Simulation summary

With r2SCAN meta-GGA, we obtain for antimony-121 Mössbauer spectra of PtCaSbO6 [#163] an isomer shift against InSb (Sb) of 6.80 mm/s, a quadrupole coupling (Sb) of -3.26 mm/s, a field gradient Vzz (Sb) of 7.42 ×10²¹ V/m² and a field gradient's asymmetry (Sb) of 0.00.

Calculations on antimony-121 Mössbauer spectra of Pd4ScSb [#12] with r2SCAN meta-GGA yield an isomer shift against InSb (Sb) of 2.08 mm/s, a quadrupole coupling (Sb) of 4.90 mm/s, a field gradient Vzz (Sb) of -11.2 ×10²¹ V/m² and a field gradient's asymmetry (Sb) of 0.73.

Calculations on antimony-121 Mössbauer spectra of Rh6WSb [#123] with r2SCAN meta-GGA yield an isomer shift against InSb (Sb) of 1.96 mm/s, a quadrupole coupling (Sb) of -2.75 mm/s, a field gradient Vzz (Sb) of 6.26 ×10²¹ V/m² and a field gradient's asymmetry (Sb) of 0.00.

With r2SCAN meta-GGA, we obtain for antimony-121 Mössbauer spectra of SnNi2Ti2Sb [#122] an isomer shift against InSb (Sb) of 2.83 mm/s, a quadrupole coupling (Sb) of -0.43 mm/s, a field gradient Vzz (Sb) of 0.97 ×10²¹ V/m² and a field gradient's asymmetry (Sb) of 0.00.

With r²SCAN+rVV10, we obtain for antimony-121 Mössbauer spectra of BiAg2CaSb [#129] an isomer shift against InSb (Sb) of 1.51 mm/s, a quadrupole coupling (Sb) of -3.26 mm/s, a field gradient Vzz (Sb) of 7.43 ×10²¹ V/m² and a field gradient's asymmetry (Sb) of 0.00.

Calculations on antimony-121 Mössbauer spectra of Pd4MgSb [#12] with r2SCAN meta-GGA yield an isomer shift against InSb (Sb) of 1.40 mm/s, a quadrupole coupling (Sb) of 1.75 mm/s, a field gradient Vzz (Sb) of -4.00 ×10²¹ V/m² and a field gradient's asymmetry (Sb) of 0.19.

Calculations on the 121Sb Mössbauer spectrum of PdCrSbO6 [P42nm] with r2SCAN meta-GGA yield an isomer shift against InSb (Sb) of 7.77 mm/s, a quadrupole coupling (Sb) of 2.46 mm/s, a field gradient Vzz (Sb) of -5.62 ×10²¹ V/m² and a field gradient's asymmetry (Sb) of 0.86.

With r2SCAN meta-GGA, we obtain for antimony-121 Mössbauer spectra of Sn2Pt9Sb [#123] an isomer shift against InSb (Sb) of 0.89 mm/s, a quadrupole coupling (Sb) of -0.64 mm/s, a field gradient Vzz (Sb) of 1.47 ×10²¹ V/m² and a field gradient's asymmetry (Sb) of 0.00.